{"compound": "α-molybdenum monoboride(001)", "method": "r2SCAN meta-GGA", "surface formation energy [J m⁻²]": 2.90}
{"compound": "WRe", "space_group": "Amm2, orthorhombic", "method": "r2SCAN meta-GGA", "average volume per atom [Å3/atom]": 15.5}
{"compound": "LiRu16Zn2Al", "space_group": "C2/m", "method": "r2SCAN meta-GGA", "shear modulus G [GPa]": 147, "modulus of elasticity [GPa]": 367}
{"compound": "Ba16HgPt7O24", "space_group": "Cmmm, orthorhombic", "method": "HSE06 hybrid DFT", "bandgap calculated with spin–orbit coupling (SOC) [eV]": 1.27, "density [g/cm^3]": 8.10, "formation energy with respect to competing phases [meV atom⁻¹]": 13}
{"compound": "HoPaO4", "space_group": "R-3m, rhombohedral", "method": "r2SCAN meta-GGA", "shear modulus G [GPa]": 98, "modulus of elasticity [GPa]": 253}
{"compound": "PbZr2N2", "space_group": "P4/nmm, tetragonal", "method": "r2SCAN meta-GGA", "density [g/cm^3]": 8.35, "formation energy with respect to competing phases [meV atom⁻¹]": 181, "atomisation energy per atom [eV/atom]": 6.14, "density of states at the Fermi level [per eV per atom]": 0.42}
{"compound": "Ta12MoO33", "space_group": "C2, monoclinic", "method": "r2SCAN meta-GGA", "shear modulus G [GPa]": 79, "modulus of elasticity [GPa]": 209}
{"compound": "Na8Mg9Al6SiP16", "space_group": "P1, triclinic", "method": "HSEsol", "E_f [eV/atom]": -0.70}
{"compound": "Bi6MoO9Cl6", "space_group": "P21/m", "method": "r2SCAN+D4", "shear modulus G [GPa]": 34, "modulus of elasticity [GPa]": 85}
{"compound": "MgZnSiO4", "space_group": "I212121, orthorhombic", "method": "HSE06 hybrid DFT", "computed smallest valence-to-conduction band separation at the same k-point [eV]": 5.48}
{"compound": "ZrNbNi6", "space_group": "Pmm2", "method": "derived from PBEsol, and from the RPA on the lowest face (on RPBE's orbitals, with PBEsol's relaxation)", "shear modulus times atomic spacing, normalized by the random-phase approximation (RPA) surface energy": 7.5}
{"compound": "Sc3WRu4(11-23)", "space_group": "R-3m, rhombohedral", "method": "r2SCAN meta-GGA", "surface formation energy [J m⁻²]": 2.53}